Computed values

According to HSE, CaSr5O6 (C2/m, monoclinic) (-1% (010) biaxial strain) has a theoretical direct band gap of 4.912 eV, a strain energy of 2.274 meV/atom and an average of the two in-plane principal stresses (tension taken as positive) of -2.032 GPa.
At the HSE06+D3 level, TeO3 (Ama2, orthorhombic) shows a theoretical direct band gap of 2.680 eV and a harmonic mean of the directional hole effective masses of 2.348 m0.
At the r²SCAN level, Cd3MgS4 (R-3m) shows a theoretical direct band gap of 1.304 eV.
According to HSE, AlInB8P6Sb4 (Pm) (-1% uniaxial strain along [010]) has a theoretical direct band gap of 0.746 eV, a strain energy of 1.136 meV/atom and an applied uniaxial stress (σ > 0 for tension) of -2.237 GPa.
At the HSE level, GaInAg2O4 (P-3m1, trigonal) shows a theoretical direct band gap of 2.767 eV.
At the HSE level, Rh3CoAs4S4 (R3, rhombohedral) shows a theoretical direct band gap of 2.239 eV and a harmonic mean of the directional hole effective masses of 0.365 m0.
At the GGA-PBEsol level, PbNiH6 (R-3m, rhombohedral) shows a theoretical direct band gap of 2.144 eV.
According to HSE06+D3(BJ), C2H9N4O4As (Cc, monoclinic) has a theoretical direct band gap of 6.482 eV.
At the LDA level, Sr4SO3 (P-43m, cubic) shows a theoretical direct band gap of 2.174 eV.
According to HSE, MgCdZn4S6 (P3m1) has a theoretical direct band gap of 2.854 eV and a harmonic mean of the directional hole effective masses of 0.652 m0.
At the HSE06+D3 level, C2N4O4Te3 (C2/c, monoclinic) (ε = +3% along [100], all other strain components zero) shows a theoretical direct band gap of 1.347 eV.
According to HSE, Sn4SiCGe4 (P1) (-0.5% biaxial strain in the (001) plane) has a theoretical direct band gap of 0.493 eV.
At the HSE level, LiTePSe (R3m, rhombohedral) shows a theoretical direct band gap of 0.364 eV and a harmonic mean of the directional hole effective masses of 0.065 m0.
According to mBEEF, lonsdaleite (C) (P63/mmc, hexagonal) has a theoretical direct band gap of 5.397 eV. Experimentally, C (diamond, Fd-3m) has a smallest direct gap of 7.5 eV (approximate).
At the HSE06@PBE level, an isolated sheet of PbI2 (-0.5% in-plane biaxial strain) shows a theoretical direct band gap of 3.572 eV.
According to GGA-PBEsol, HgBe3S4 (P-43m, cubic) has a theoretical direct band gap of 2.372 eV.